Simulation summary

When a free pair of neutral helium and scandium atoms (lowest-energy electronic solution found) is calculated with scalar-relativistic r2SCAN, the highest occupied orbital energy (0.25 Å apart) is -3.46 eV, the highest occupied orbital energy (0.3 Å apart) is -3.51 eV, the highest occupied orbital energy (0.35 Å apart) is -3.49 eV, the highest occupied orbital energy (0.4 Å apart) is -3.53 eV, the highest occupied orbital energy (0.45 Å apart) is -3.54 eV and the highest occupied orbital energy (0.5 Å apart) is -3.35 eV. When a free pair of neutral copper and bromine atoms (lowest-energy electronic solution found) is calculated with scalar-relativistic r2SCAN, the highest occupied orbital energy (1.2 Å apart) is -6.88 eV, the highest occupied orbital energy (1.3 Å apart) is -6.59 eV, the highest occupied orbital energy (1.4 Å apart) is -6.39 eV, the highest occupied orbital energy (1.5 Å apart) is -6.25 eV, the highest occupied orbital energy (1.6 Å apart) is -6.15 eV and the highest occupied orbital energy (1.8 Å apart) is -6.04 eV. We ran scalar-relativistic r2SCAN on a free pair of neutral nitrogen and neon atoms (lowest-energy electronic solution found) and found that its highest occupied orbital energy (1.3 Å apart) is -4.67 eV, its highest occupied orbital energy (1.4 Å apart) is -4.96 eV, its highest occupied orbital energy (1.5 Å apart) is -4.79 eV, its highest occupied orbital energy (1.6 Å apart) is -5.79 eV, its highest occupied orbital energy (1.8 Å apart) is -7.18 eV and its highest occupied orbital energy (2 Å apart) is -7.98 eV. We ran scalar-relativistic r2SCAN on a free pair of neutral magnesium and tellurium atoms (lowest-energy electronic solution found) (remark: the basis may hold a barely bound electron too tightly) and found that its highest occupied orbital energy (0.4 Å apart) is 0.33 eV. When a free pair of neutral barium and iridium atoms (lowest-energy electronic solution found) is calculated with scalar-relativistic r2SCAN, the highest occupied orbital energy (0.4 Å apart) is -3.88 eV, the highest occupied orbital energy (0.45 Å apart) is -3.94 eV, the highest occupied orbital energy (0.5 Å apart) is -3.36 eV, the highest occupied orbital energy (0.6 Å apart) is -3.66 eV, the highest occupied orbital energy (0.7 Å apart) is -3.62 eV and the highest occupied orbital energy (0.8 Å apart) is -2.09 eV. When a free pair of neutral yttrium and technetium atoms (lowest-energy electronic solution found) is calculated with scalar-relativistic r2SCAN, the highest occupied orbital energy (0.7 Å apart) is -3.57 eV, the highest occupied orbital energy (0.8 Å apart) is -3.90 eV, the highest occupied orbital energy (0.9 Å apart) is -4.65 eV, the highest occupied orbital energy (1 Å apart) is -5.99 eV, the highest occupied orbital energy (1.1 Å apart) is -5.81 eV and the highest occupied orbital energy (1.2 Å apart) is -5.41 eV. We ran scalar-relativistic r2SCAN on a free pair of neutral neon and chlorine atoms (lowest-energy electronic solution found) and found that its highest occupied orbital energy (0.4 Å apart) is -4.17 eV, its highest occupied orbital energy (0.45 Å apart) is -4.47 eV, its highest occupied orbital energy (0.5 Å apart) is -4.10 eV, its highest occupied orbital energy (0.6 Å apart) is -3.97 eV, its highest occupied orbital energy (0.7 Å apart) is -3.92 eV and its highest occupied orbital energy (0.8 Å apart) is -3.72 eV. When an isolated pair of neutral As and Ir atoms (lowest electronic state found) is calculated with scalar-relativistic r2SCAN, the highest occupied orbital energy (1.4 Å apart) is -5.35 eV, the highest occupied orbital energy (1.5 Å apart) is -5.47 eV, the highest occupied orbital energy (1.6 Å apart) is -5.43 eV, the highest occupied orbital energy (1.8 Å apart) is -5.12 eV and the highest occupied orbital energy (2 Å apart) is -4.97 eV. We ran scalar-relativistic r2SCAN on a free pair of neutral hydrogen and iridium atoms (lowest-energy electronic solution found) and found that its highest occupied orbital energy (1.3 Å apart) is -4.84 eV. We ran scalar-relativistic r2SCAN on a free pair of neutral palladium and silver atoms (lowest-energy electronic solution found) and found that its highest occupied orbital energy (0.8 Å apart) is -6.06 eV, its highest occupied orbital energy (0.9 Å apart) is -5.96 eV, its highest occupied orbital energy (1 Å apart) is -5.00 eV, its highest occupied orbital energy (1.1 Å apart) is -5.77 eV, its highest occupied orbital energy (1.2 Å apart) is -4.63 eV and its highest occupied orbital energy (1.3 Å apart) is -4.24 eV. We ran scalar-relativistic r2SCAN on a free pair of neutral bromine and gold atoms (lowest-energy electronic solution found) and found that its highest occupied orbital energy (1.4 Å apart) is -6.09 eV, its highest occupied orbital energy (1.5 Å apart) is -6.09 eV, its highest occupied orbital energy (1.6 Å apart) is -6.13 eV, its highest occupied orbital energy (1.8 Å apart) is -6.30 eV, its highest occupied orbital energy (2 Å apart) is -6.49 eV and its highest occupied orbital energy (2.2 Å apart) is -6.66 eV. When a free pair of neutral nitrogen and gallium atoms (lowest-energy electronic solution found) is calculated with scalar-relativistic r2SCAN, the highest occupied orbital energy (0.125 Å apart) is -3.60 eV, the highest occupied orbital energy (0.15 Å apart) is -4.61 eV, the highest occupied orbital energy (0.2 Å apart) is -4.70 eV, the highest occupied orbital energy (0.25 Å apart) is -4.34 eV, the highest occupied orbital energy (0.3 Å apart) is -4.08 eV and the highest occupied orbital energy (0.35 Å apart) is -4.73 eV. We ran scalar-relativistic r2SCAN on a free pair of neutral calcium and yttrium atoms (lowest-energy electronic solution found) and found that its highest occupied orbital energy (0.6 Å apart) is -4.25 eV, its highest occupied orbital energy (0.7 Å apart) is -3.81 eV, its highest occupied orbital energy (0.8 Å apart) is -3.97 eV, its highest occupied orbital energy (0.9 Å apart) is -4.52 eV, its highest occupied orbital energy (1 Å apart) is -4.12 eV and its highest occupied orbital energy (1.1 Å apart) is -4.12 eV. When a free pair of neutral copper and barium atoms (lowest-energy electronic solution found) is calculated with scalar-relativistic r2SCAN, the highest occupied orbital energy (1.3 Å apart) is -2.75 eV, the highest occupied orbital energy (1.4 Å apart) is -2.73 eV, the highest occupied orbital energy (1.5 Å apart) is -2.68 eV, the highest occupied orbital energy (1.6 Å apart) is -2.60 eV, the highest occupied orbital energy (1.8 Å apart) is -2.39 eV and the highest occupied orbital energy (2 Å apart) is -2.17 eV. We ran scalar-relativistic r2SCAN on an isolated pair of neutral Fe and Ge atoms (lowest electronic state found) and found that its highest occupied orbital energy (2 Å apart) is -4.52 eV. When a free pair of neutral calcium and barium atoms (lowest-energy electronic solution found) is calculated with scalar-relativistic r2SCAN, the highest occupied orbital energy (0.7 Å apart) is -3.63 eV, the highest occupied orbital energy (0.8 Å apart) is -3.76 eV, the highest occupied orbital energy (0.9 Å apart) is -3.70 eV, the highest occupied orbital energy (1 Å apart) is -3.39 eV, the highest occupied orbital energy (1.1 Å apart) is -3.24 eV and the highest occupied orbital energy (1.2 Å apart) is -3.60 eV.